First-principles data

Within DFT (PBE), ZnSiO3 (R32) (-3% uniaxial strain along [0001], other dimensions held) is found to have a calculated band gap of 3.50 eV.
Within r2SCAN+rVV10, WVS4 (No. 164) is found to have a calculated band gap of 0.00 eV.
Within PBE+D3(BJ), TiSnZrSe$_6$ (titanium tin zirconium selenide) (Cm, no. 8) (in the TiSnPtSe$_6$ lattice) is found to have a calculated band gap of 0.00 eV.
Within PBE0@PBE, Hf2SrBaO6 (P4/mmm) (P4/mmm ordered phase, 67% dissimilar pairs) is found to have a calculated band gap of 6.02 eV.